Simulation summary

RuGe2, film with its surfaces parallel to the (111) planes, about 14 Å thick / DFT (PBEsol) / lattice parameter a: 4.143 Å / average nearest-neighbor distance ⟨dNN⟩: 2.488 Å / thickness between the outermost atoms: 11.55 Å
Ti2TaNbAl12 (space group Pmmm), neutral antisite Ta on the Ti sublattice (TaTi), 32-atom cell, from the pure elements / DFT (PBEsol) / E_f: 0.30 eV
TiSSe, neutral missing Se atom (VSe) in a sheet, 36-atom cell / DFT (PBEsol) (remark: doubtful) / electronic DOS in a window of about ±0.4 eV centered on the Fermi energy: 0.314 states/eV per atom / spin polarisation near the Fermi level: 11.59 %
Sn2GeSi (space group R3m), neutral antisite Si on the Ge sublattice (SiGe), 28-atom cell, from the pure elements / DFT (PBEsol) (remark: doubtful: it includes the strain energy of another functional's geometry) / E_f: 0.27 eV